monoclinic B4C [Cm, monoclinic], F incorporated on the C sublattice, Wyckoff 2a site, 4-fold coordinated by B, mean neighbour distance 1.56 Å by r2SCAN -> closest fluorine–boron distance, charge state +3 1.61 Å, off-center displacement of F (charge state +3) 0.26 Å, closest fluorine–boron distance, charge state +1 1.47 Å, off-center displacement of F (charge state +1) 0.72 Å, closest fluorine–boron distance, charge state -1 1.35 Å, off-center displacement of F (charge state -1) 1.01 Å